Calculated properties

MACE-MPA-0 (machine-learned potential) predicts that Ti2WN3 [P-3m1] has a formation energy per atom of -1.19 eV atom⁻¹.

DFT (PBEsol) predicts that ZrGe3O8 [C222] has a formation energy per atom of -2.08 eV atom⁻¹.

vdW-DF2 predicts that CuAu-I ordered In0.5Ga0.5As has a formation energy per atom of -0.27 eV atom⁻¹.

PET-OMAD-S (machine-learned potential) predicts that Cd3SnTe4 [I4/mmm] has a formation energy per atom of -0.28 eV atom⁻¹.

MACE-MPA-0 (machine-learned potential) predicts that HfVNi6 [P-6m2] has a formation energy per atom of -0.34 eV atom⁻¹.

SevenNet-0 (machine-learned potential) predicts that SnGe2SiO8 [C2] has a formation energy per atom of -1.88 eV atom⁻¹.

DFT (PBE) gives ScNb2VB4 [P1] (P1 order with 50% unlike pairs) a formation energy per atom of -0.68 eV atom⁻¹.

r²SCAN+D3(BJ) gives Sn2GeSiO8 [Cmm2] (remark: doubtful: it includes the strain energy of another functional's geometry) a formation energy per atom of -2.15 eV atom⁻¹.